Calculated properties

Nb2Se3 in #11, (010) slab, d_slab = 3.4 Å
functional: LDA
work function: 4.86 eV

Ga6Te3Se2S, sheet
functional: r²SCAN
remark: doubtful
electron affinity (EA): 4.11 eV